| Compound | Space group | System | Functional | Remark | Result |
|---|---|---|---|---|---|
| ZrSi$_{5}$N$_{8}$ | Pm, monoclinic | - | DFT-PBE | - | shortest bond length from N to its first coordination sphere 1.693 Å; longest N–neighbour distance in the first coordination sphere 1.830 Å |
| HfZr$_{2}$N$_{3}$ | Cm, monoclinic | - | DFT-r2SCAN | - | shortest bond length from N to its first coordination sphere 2.262 Å; longest N–neighbour distance in the first coordination sphere 2.306 Å |
| ZrTi$_{7}$N$_{8}$ | P2/m, monoclinic | - | DFT-PBEsol | - | shortest bond length from N to its first coordination sphere 2.070 Å; longest N–neighbour distance in the first coordination sphere 2.203 Å |
| La$_{8}$N$_{4}$S$_{3}$Se$_{3}$ | Pm, monoclinic | - | DFT-PBEsol | - | shortest bond length from N to its first coordination sphere 2.338 Å; longest N–neighbour distance in the first coordination sphere 2.421 Å |
| Ge$_{3}$Si$_{3}$N$_{8}$ | C2, monoclinic | - | DFT-PBE | - | shortest bond length from N to its first coordination sphere 1.745 Å; longest N–neighbour distance in the first coordination sphere 1.888 Å |
| Hf$_{3}$ZrN$_{4}$ | C2/m, monoclinic | - | DFT-PBE | - | shortest bond length from N to its first coordination sphere 2.245 Å; longest N–neighbour distance in the first coordination sphere 2.319 Å |
| TaMo5N6 | C2/m | - | DFT-PBEsol | - | shortest bond length from N to its first coordination sphere 2.142 Å; longest N–neighbour distance in the first coordination sphere 2.211 Å |
| Sc$_{2}$InAlN$_{4}$ | C2/m, monoclinic | - | DFT-PBE | - | shortest bond length from N to its first coordination sphere 2.151 Å; longest N–neighbour distance in the first coordination sphere 2.328 Å |
| ScAlN$_{2}$ | C2/m, monoclinic | - | DFT-PBE | - | shortest bond length from N to its first coordination sphere 2.057 Å; longest N–neighbour distance in the first coordination sphere 2.282 Å |
| HfTi$_{3}$N$_{4}$ | C2/m, monoclinic | - | DFT-r2SCAN | - | shortest bond length from N to its first coordination sphere 2.087 Å; longest N–neighbour distance in the first coordination sphere 2.228 Å |
| Ga$_{2}$B$_{3}$N$_{3}$P$_{2}$ | Cm, monoclinic | - | DFT-PBE | - | shortest bond length from N to its first coordination sphere 1.519 Å; longest N–neighbour distance in the first coordination sphere 1.847 Å |
| Ta$_{5}$NbN$_{6}$ | Cm, monoclinic | - | DFT-PBE | - | shortest bond length from N to its first coordination sphere 2.049 Å; longest N–neighbour distance in the first coordination sphere 2.188 Å |
| Hf$_{5}$Nb$_{3}$N$_{8}$ | P2/m, monoclinic | - | DFT-PBE | - | shortest bond length from N to its first coordination sphere 2.184 Å; longest N–neighbour distance in the first coordination sphere 2.360 Å |
| ZnGa$_{6}$SiN$_{8}$ | Pm, monoclinic | - | DFT-PBEsol | - | shortest bond length from N to its first coordination sphere 1.719 Å; longest N–neighbour distance in the first coordination sphere 2.103 Å |
| Ga$_{2}$AlBN$_{4}$ | Pm, monoclinic | - | DFT-PBEsol | - | shortest bond length from N to its first coordination sphere 1.570 Å; longest N–neighbour distance in the first coordination sphere 1.937 Å |
| Hf3Si3N8 | C2 | - | DFT-r2SCAN | - | shortest bond length from N to its first coordination sphere 1.694 Å; longest N–neighbour distance in the first coordination sphere 1.856 Å |
| Ta$_{2}$Nb$_{3}$N$_{5}$ | C2/m, monoclinic | - | DFT-r2SCAN | - | shortest bond length from N to its first coordination sphere 2.119 Å; longest N–neighbour distance in the first coordination sphere 2.271 Å |
| GeSi$_{5}$N$_{8}$ | Pm, monoclinic | - | DFT-PBE | - | shortest bond length from N to its first coordination sphere 1.726 Å; longest N–neighbour distance in the first coordination sphere 1.847 Å |
| Mg2GeSnN4 | Pc | - | DFT-PBE | - | shortest bond length from N to its first coordination sphere 1.882 Å; longest N–neighbour distance in the first coordination sphere 2.172 Å |
| In$_{3}$GaN$_{4}$ | Pm, monoclinic | - | DFT-PBEsol | - | shortest bond length from N to its first coordination sphere 1.937 Å; longest N–neighbour distance in the first coordination sphere 2.184 Å |
| HfTa$_{2}$Nb$_{2}$N$_{5}$ | I4mm, tetragonal | biaxially strained by +1.5% in the (001) plane, cell otherwise fixed | DFT-PBEsol | doubtful | shortest bond length from N to its first coordination sphere 2.148 Å |
| W6MoN7 | Cm | - | DFT-PBE | - | shortest bond length from N to its first coordination sphere 2.150 Å; longest N–neighbour distance in the first coordination sphere 2.247 Å |
| Sn3Si3N8 | Pm | - | DFT-r2SCAN | - | shortest bond length from N to its first coordination sphere 1.714 Å; longest N–neighbour distance in the first coordination sphere 2.016 Å |
| SnMgGe$_{2}$N$_{4}$ | Cm, monoclinic | - | DFT-PBEsol | - | shortest bond length from N to its first coordination sphere 1.814 Å; longest N–neighbour distance in the first coordination sphere 2.059 Å |
| Nb$_{2}$CN | C2/m, monoclinic | - | DFT-r2SCAN | - | shortest bond length from N to its first coordination sphere 2.141 Å; longest N–neighbour distance in the first coordination sphere 2.316 Å |
| SnGe$_{3}$Si$_{2}$N$_{8}$ | Pm, monoclinic | - | DFT-PBE | - | shortest bond length from N to its first coordination sphere 1.760 Å; longest N–neighbour distance in the first coordination sphere 2.024 Å |
| HfZr$_{2}$Nb$_{2}$N$_{5}$ | R3m, rhombohedral | -1.6% equibiaxial strain in (0001) | DFT-r2SCAN | doubtful: the k-mesh, or the interpolation on it, may be too coarse | shortest bond length from N to its first coordination sphere 2.209 Å; longest N–neighbour distance in the first coordination sphere 2.293 Å |
| In2GaAlN4 | Pc | - | DFT-PBEsol | - | shortest bond length from N to its first coordination sphere 1.901 Å; longest N–neighbour distance in the first coordination sphere 2.155 Å |
| HfZr$_{2}$TiN$_{4}$ | P2/m, monoclinic | - | DFT-r2SCAN | - | shortest bond length from N to its first coordination sphere 2.199 Å; longest N–neighbour distance in the first coordination sphere 2.295 Å |
| Sc$_{5}$In$_{2}$GaN$_{8}$ | Cm, monoclinic | - | DFT-PBEsol | - | shortest bond length from N to its first coordination sphere 2.166 Å; longest N–neighbour distance in the first coordination sphere 2.340 Å |
| InAl$_{5}$N$_{6}$ | Cm, monoclinic | - | DFT-PBEsol | - | shortest bond length from N to its first coordination sphere 1.844 Å; longest N–neighbour distance in the first coordination sphere 2.145 Å |
| Ga5AlN2P4 | Cm | - | DFT-PBEsol | - | shortest bond length from N to its first coordination sphere 1.968 Å; longest N–neighbour distance in the first coordination sphere 2.084 Å |